{"formula": "monoclinic N4Sc2TaZr", "sg": "P2/m", "xc": "LDA", "remark": "doubtful: it includes the strain energy of another functional's geometry", "formation energy per atom [eV atom⁻¹]": -2.37}
{"formula": "orthorhombic Be3Mg2Se4Te", "sg": "Imm2", "xc": "PBEsol", "reciprocal of the direction-averaged inverse hole effective mass [m0]": 0.518}
{"formula": "orthorhombic Pb3Si2Sn5", "sg": "Imm2", "case": "-4.5% (010) biaxial strain", "xc": "SevenNet-0 (machine-learned potential)", "remark": "doubtful: it relaxed to a cell whose proportions differ from the given one's by over 8%", "mean atomic volume [A^3/atom]": 34.0}
{"formula": "monoclinic GeNb2Si2TaTi3", "sg": "Cm", "xc": "r²SCAN", "formation energy per atom [eV atom⁻¹]": -0.67}
{"formula": "triclinic C2H14F4O5TeZr", "sg": "P-1", "xc": "HSE06+D3(BJ)", "formation energy per atom [eV atom⁻¹]": -1.30}
{"formula": "orthorhombic Co2HfZn2Zr", "sg": "Amm2", "xc": "r²SCAN", "longest center-to-vertex distance in the Zr coordination polyhedron [Å]": 3.310}
{"formula": "orthorhombic CdMn2O4", "sg": "Imma", "xc": "r²SCAN+rVV10", "remark": "doubtful", "conduction-band effective mass [m0]": 0.68}
{"formula": "monoclinic K2NaS6Yb3", "sg": "C2/m", "xc": "r²SCAN", "length of lattice vector c [Å]": 7.447, "ρ_calc [g/cm^3]": 4.612, "∠(a, c) of the conventional cell [°]": 108.0}
{"formula": "AgCuHgGeSe4", "sg": "Ama2", "xc": "PET-OMat-S (machine-learned potential)", "vt (polycrystal) [km/s]": 1.437, "ΘD (elastic) [K]": 162.9}
{"formula": "monoclinic AlB8InP6Sb4", "sg": "Pm", "case": "+2% axial strain along [010] at fixed cross-section", "xc": "HSE06", "computed min. direct gap [eV]": 0.969, "strain energy [meV/atom]": 4.482, "uniaxial stress (tension positive) [GPa]": 4.406}
{"formula": "trigonal Se2Te", "sg": "P-3m1", "xc": "HSE06+D3(BJ)", "remark": "doubtful: the gap is so narrow that the bands may be crossed or inverted", "computed min. direct gap [eV]": 0.093}
{"formula": "monoclinic AgAuGa4Pt2", "sg": "Pm", "case": "+2% (010) biaxial strain, out-of-plane dimension fixed", "xc": "r²SCAN", "computed bandgap energy [eV]": 0.00}
{"formula": "triclinic C10H6Cl6N2O2", "sg": "P-1", "xc": "HSE06+D3(BJ)", "remark": "doubtful", "reciprocal of the direction-averaged inverse hole effective mass [m0]": 4.854}
{"formula": "trigonal CuF6InRb", "sg": "P312", "xc": "HLE17", "net spin moment [μ_B/atom]": 0.11}
{"formula": "monoclinic H4O2Pb2SSe", "sg": "Pc", "xc": "rVV10", "formation energy per atom [eV atom⁻¹]": -0.30}
{"formula": "L10 MnNi", "sg": "P4/mmm", "xc": "r²SCAN", "electronic DOS in a window of about ±0.4 eV centered on the Fermi energy [states/eV per atom]": 0.646, "largest single-site spin moment (m_max) [μB]": 3.728}
{"formula": "trigonal Pb3S4Se2Sn3", "sg": "P3m1", "case": "uniaxial [11-20] strain of -1%", "xc": "MACE-MPA-0 (machine-learned potential)", "strain energy [meV/atom]": 0.356, "uniaxial stress (tension positive) [GPa]": -0.413}
{"formula": "Y2O2Te", "sg": "I4/mmm", "case": "+1% biaxial strain in the (110) plane", "xc": "DD-PBE0", "computed min. direct gap [eV]": 3.125}
{"formula": "orthorhombic CGeSi6", "sg": "Amm2", "xc": "HSE06", "electronic DOS in a window of about ±0.2 eV centered on the Fermi energy [states/eV per atom]": 0.028}
{"formula": "tetragonal MoSi2Zr2", "sg": "P4/mbm", "xc": "r²SCAN", "electronic DOS in a window of about ±0.2 eV centered on the Fermi energy [states/eV per atom]": 0.341}
{"formula": "orthorhombic B6Nb5", "sg": "Cmmm", "case": "uniaxial [010] strain of +1%", "xc": "r²SCAN", "lattice constant a [Å]": 3.149, "unit-cell parameter b [Å]": 23.02, "length of lattice vector c [Å]": 3.295, "ρ_calc [g/cm^3]": 7.359, "average nearest-neighbor distance [Å]": 2.102, "minimum distance from B to its nearest neighbors [Å]": 1.824}
{"formula": "GaSF", "sg": "P3m1", "case": "at 0.5 GPa", "xc": "QSGW", "computed min. direct gap [eV]": 6.165}
{"formula": "tetragonal BiLu2N", "sg": "P4/nmm", "xc": "r²SCAN+SOC", "computed bandgap energy [eV]": 0.00}
{"formula": "Zr2Ti4TaMoGe4", "sg": "I4mm", "xc": "r²SCAN", "mean atomic volume [A^3/atom]": 16.9}